Computed values

r²SCAN run on amorphous InGaZnO4 of low density (4.75 g/cm³), Ga atom (bonded to 4 O; 3.16 Å from the defect) at an O vacancy holding one H (charge -1; as H on metal; the missing O was bonded to 3 In; nearest metals In at 1.6 Å, In at 1.9 Å, In at 2.1 Å, Zn at 3.0 Å and Zn at 3.3 Å) (remark: not checked against measurements; a learned potential made the glass; it may ionize in a larger cell; metals trap two of the electrons, and in HSE06 such forms are almost never as stable as charge +1; without the cell's charged background, about 0.2 eV higher per unit of positive charge; with the core hole its sign may differ) finished: initial-state Ga 1s binding-energy shift (relative to its element's mean in the defect-free film) = -0.03 eV, initial-state Ga 1s binding-energy shift (relative to the same atom without the defect) = -0.23 eV